Computed values

| crystal | space group | case | method | remark | result |
|---|---|---|---|---|---|
| Pt-substitutional Ni in freestanding ML 1T-PtS<sub>2</sub> | - | - | HSE06 | such sites, shapes and spins missed their lab check | shortest Ni–S interatomic distance at charge -1 2.28 angstrom; Q<sub>B</sub>(Ni) at q = -1 0.82 e; net magnetic moment from spin at q = -2 2 μB; shortest Ni–S interatomic distance at charge -2 2.44 angstrom; Q<sub>B</sub>(Ni) at q = -2 0.90 e |
| Hf-substitutional Ni in freestanding ML 1T-HfS<sub>2</sub> | - | - | HSE06 | such sites, shapes and spins missed their lab check | shortest Ni–S interatomic distance at charge 0 2.33 angstrom; Q<sub>B</sub>(Ni) at q = 0 0.88 e; net magnetic moment from spin at q = -1 1 μB; shortest Ni–S interatomic distance at charge -1 2.34 angstrom; Q<sub>B</sub>(Ni) at q = -1 0.88 e; net magnetic moment from spin at q = -2 2 μB |
| 2H-MoS<sub>2</sub> | P6<sub>3</sub>/mmc | Ni dopant on a Mo site | DD-RSH-CAM | - | distance between Ni and its nearest neighbor S in the 0 charge state 2.36 angstrom; off-center displacement of Ni (charge state 0) 0.19 angstrom; distance between Ni and its nearest neighbor S in the -1 charge state 2.33 angstrom; off-center displacement of Ni (charge state -1) 0.33 angstrom; distance between Ni and its nearest neighbor S in the -2 charge state 2.33 angstrom; off-center displacement of Ni (charge state -2) 0.34 angstrom |
| 2H-WS<sub>2</sub> | - | Ni interstitial | DD-RSH-CAM | - | distance between Ni and its nearest neighbor S in the +1 charge state 2.17 angstrom; distance between Ni and its nearest neighbor S in the 0 charge state 2.12 angstrom |